{"formula": "β-Ga2O3", "sg": "C2/m", "case": "P on O's site, charge -1, on the O site with 3 Ga at 1.84 to 1.94 Å, atom: P with 5 Ga at 2.19 to 2.72 Å and 4 O at 2.82 Å, part of the defect", "xc": "HSE06 ΔSCF on r2SCAN geometries", "remark": "such values missed their lab check, which had only other elements", "P 2p core-level binding energy shift relative to substitutional P on the Ga site in charge state +2 [eV]": -8.07}
{"formula": "fully strained In0.5Ga0.5P on (001) GaAs", "case": "P atom (bonded to 2 Ga at 2.38 to 2.39 Å and 2 In at 2.52 to 2.53 Å; 6.3 Å into the In0.5Ga0.5P from the interface) in a stack", "xc": "HSE06 ΔSCF", "remark": "atoms' shifts narrowly missed their lab check; one small model of the interface; the alloy is an ordered stand-in", "P 2p binding energy shift relative to the average inside the In0.5Ga0.5P layer [eV]": 0.00}
{"formula": "zinc-blende Si0.5Ge0.5", "case": "Si-site P, an ordered alloy, charge +1, atom: P with 4 Ge at 2.41 Å, part of the defect", "xc": "HSE06 ΔSCF on r2SCAN geometries", "remark": "such values missed their lab check, which had only other elements; metastable, as the same atoms form a lower defect; one k-point can split like atoms by about 0.3 eV", "P 2p core-level binding energy shift relative to substitutional P on the Ge site in charge state +1 [eV]": -0.28}
{"formula": "InP (indium phosphide)", "case": "In-site Sb, charge +2, atom: P with 1 Sb at 2.52 Å and 3 In at 2.63 Å, 2.5 Å from the defect", "xc": "PBEsol ΔSCF on r2SCAN geometries", "remark": "such values missed their lab check, which had only other elements; one k-point can split like atoms by about 0.3 eV", "P 2p core-level shift relative to the perfect crystal [eV]": 1.04}
{"formula": "4H-SiC", "sg": "P63mc", "case": "P on Si's site next to interstitial C, 4H polytype, charge -1, on the Si site with 4 C at 1.89 to 1.90 Å, atom: P with 4 C at 1.62 to 1.83 Å, part of the defect", "xc": "r2SCAN ΔSCF", "remark": "such values missed their lab check, which had only other elements", "P 2p core-level binding energy shift relative to substitutional P on the Si site in charge state +1 [eV]": -2.04, "initial-state term of ΔE_B(P 2p) (reference: P on the Si site, defect charge +1) [eV]": -1.99, "final-state component of the P 2p CLS (vs. P_Si with q = +1) [eV]": -0.05}
{"formula": "corundum (alumina)", "case": "Al-site P, charge 0, atom: P with 3 O at 1.73 Å, part of the defect", "xc": "r2SCAN ΔSCF", "remark": "such values missed their lab check, which had only other elements", "P 2p core-level binding energy shift relative to substitutional P on the Al site in charge state +2 [eV]": -3.89, "initial-state term of ΔE_B(P 2p) (reference: P on the Al site, defect charge +2) [eV]": -4.26, "final-state component of the P 2p CLS (vs. P_Al with q = +2) [eV]": 0.37}
{"formula": "GaN (gallium nitride)", "case": "interstitial Ga paired with N-site P, charge +3, atom: P with 5 Ga at 2.24 to 2.42 Å, part of the defect", "xc": "PBEsol ΔSCF on r2SCAN geometries", "remark": "such values missed their lab check, which had only other elements", "P 2p core-level binding energy shift relative to substitutional P on the Ga site in charge state +2 [eV]": -3.98}
{"formula": "GaP (gallium phosphide)", "case": "interstitial P, charge +1, atom: P with 1 P at 2.19 Å and 3 Ga at 2.35 to 2.45 Å, bonded to the defect's own P", "xc": "r2SCAN ΔSCF", "remark": "such values missed their lab check, which had only other elements", "P 2p core-level shift relative to the perfect crystal [eV]": 0.70, "initial-state P 2p binding-energy shift with respect to the pristine crystal [eV]": 0.79, "final-state contribution to the P 2p core-level shift relative to the perfect crystal [eV]": -0.09}
{"formula": "Ge (germanium)", "case": "F in an interstitial position paired with substitutional P, at the measured lattice, charge 0, atom: P with 4 Ge at 2.40 to 2.62 Å, part of the defect", "xc": "PBEsol ΔSCF on r2SCAN geometries", "remark": "such values missed their lab check, which had only other elements; one k-point can split like atoms by about 0.3 eV; less sure, as charge may have moved towards the hole", "P 2p core-level binding energy shift relative to substitutional P on the Ge site in charge state +1 [eV]": -0.54}
{"formula": "monoclinic HfO2", "sg": "P21/c", "case": "P on Hf's site, charge -1, atom: P with 3 O at 1.65 to 1.70 Å, part of the defect", "xc": "PBEsol ΔSCF on r2SCAN geometries", "remark": "such values missed their lab check, which had only other elements", "P 2p core-level binding energy shift relative to substitutional P on the Hf site in charge state +1 [eV]": -2.47}
{"formula": "β-silicon nitride", "sg": "P63/m", "case": "O in an interstitial position paired with Si-site P, charge -1, atom: P with 1 O at 1.49 Å and 3 N at 1.66 to 1.69 Å, part of the defect", "xc": "r2SCAN ΔSCF", "remark": "such values missed their lab check, which had only other elements", "P 2p core-level binding energy shift relative to substitutional P on the Si site in charge state +1 [eV]": -1.74, "initial-state term of ΔE_B(P 2p) (reference: P on the Si site, defect charge +1) [eV]": -1.88, "final-state component of the P 2p CLS (vs. P_Si with q = +1) [eV]": 0.14}
{"formula": "α-quartz silica", "case": "Si-site P paired with O-site F, charge 0, atom: P with 3 O at 1.60 to 1.64 Å, part of the defect", "xc": "HSE06 ΔSCF on r2SCAN geometries", "remark": "such values missed their lab check, which had only other elements", "P 2p core-level binding energy shift relative to substitutional P on the Si site in charge state +1 [eV]": -4.22}
{"formula": "2H-tungsten diselenide", "case": "Se-site vacancy paired with Se-site P, 2H polytype, at the measured lattice, charge -1, atom: P with 3 W at 2.42 to 2.46 Å, part of the defect", "xc": "HSE06 ΔSCF on r2SCAN geometries", "remark": "such values missed their lab check, which had only other elements", "P 2p core-level binding energy shift relative to substitutional P on the Se site in charge state -1 [eV]": 0.04}
{"formula": "ZnO (zinc oxide)", "case": "O-site P, charge -1, atom: P with 4 Zn at 2.21 Å, part of the defect", "xc": "r2SCAN ΔSCF", "remark": "such values missed their lab check, which had only other elements", "P 2p core-level binding energy shift relative to substitutional P on the Zn site in charge state +3 [eV]": -8.95, "initial-state term of ΔE_B(P 2p) (reference: P on the Zn site, defect charge +3) [eV]": -7.68, "final-state component of the P 2p CLS (vs. P_Zn with q = +3) [eV]": -1.27}
{"formula": "HfO2 on In-terminated InP(001)", "case": "P atom (bonded to 4 In at 2.58 to 2.67 Å; 1.8 Å into the InP from the interface) in a stack", "xc": "PBEsol ΔSCF on HSE06 geometries", "remark": "atoms' shifts narrowly missed their lab check; one small model of the interface", "P 2p binding energy shift relative to the average inside the InP layer [eV]": 0.06, "initial-state ΔBE(P 2p) vs. mean line in the InP interior [eV]": 0.14, "total minus initial-state P 2p core-level shift (both relative to the mean line inside the InP) [eV]": -0.08}